Computed values

r2SCAN+rVV10 predicts that perovskite-type CaTiO3 in which sodium replaces 2 of the calcium atoms and tantalum replaces 2 of the titanium atoms in 8 formula units (one quasi-random cell, stress-free, space group P1) (remark: not checked against measurements) has a Ca effective coordination number of 7.7, a largest Ca displacement magnitude u_max from ideal positions of 0.32 Å, an average bond length d_av of Ti of 1.948 Å, a shortest nearest-neighbour bond length at Ti sites of 1.831 Å, a Ti effective coordination number of 5.8 and a largest Ti displacement magnitude u_max from ideal positions of 0.13 Å.

r2SCAN+rVV10 gives antipolar orthorhombic (Pbca) Hf0.5Zr0.5O2 with Ca on 3.12% of the cation sites and W on 3.12% of the cation sites (stress-free, one quasi-random Hf15Zr15CaWO64 cell) an effective coordination number of calcium of 6.8, an average first-shell bond length of Ca of 2.301 Å, an effective coordination number of hafnium of 6.8, an average first-shell bond length of Hf of 2.134 Å, an effective coordination number of zirconium of 6.7 and an average first-shell bond length of Zr of 2.144 Å.

r2SCAN+rVV10 predicts that calcium- and hafnium-codoped wurtzite Al0.67Sc0.33N, with 4.17% and 4.17% of cation sites occupied, respectively (stress-free, one quasi-random Al28Sc16Hf2Ca2N48 cell) has an effective coordination number of calcium of 4.0, an average first-shell bond length of Ca of 2.255 Å, an effective coordination number of nitrogen of 3.7 and an average first-shell bond length of N of 1.965 Å.